First-principles data

At the PBEsol level, CuMnAs (space group P4/nmm, No. 129) (-1% biaxial strain parallel to (001)) (remark: not the ground state) shows a calculated E$_{gap}$ of 0.00 eV.
According to MS0, ScIn$_2$AlN$_4$ (space group C2/m, No. 12) has a calculated E$_{gap}$ of 1.83 eV.
According to B1WC, Al$_2$B$_3$N$_5$ (space group Imm2, No. 44) has a calculated E$_g$^dir of 4.500 eV.
According to BEEF-vdW, BaMgCu$_2$P$_2$ (space group P-3m1, No. 164) (+1% biaxial strain parallel to (11-20)) has an average DOS within approximately ±0.2 eV of the Fermi level of 0.083 states/eV per atom, an elastic strain energy of 1.553 meV/atom and a mean in-plane normal stress in the tension-positive convention of 1.297 GPa.
According to HSE12, LaSc$_3$S$_4$ (space group Pm-3m, No. 221) (+0.75% biaxial strain parallel to (001)) has a lowest optical-branch frequency at the BZ center (negative for an imaginary mode) of 94.16 cm^-1.
According to N12, CdHg$_4$Se$_5$ (space group I-4, No. 82) has a K$_0$ of 46 GPa.
At the N12 level, RuCu$_8$ (space group I4/mmm, No. 139) (external pressure of 12 GPa) shows a cell volume per atom of 11.1 A^3/atom.
At the PBEsol level, Ag$_2$In$_2$GeO$_6$ (space group C2/m, No. 12) (remark: doubtful) shows a mean clamped-ion dielectric constant of 4.567 and an orientationally averaged refractive index in the long-wavelength limit of 2.137.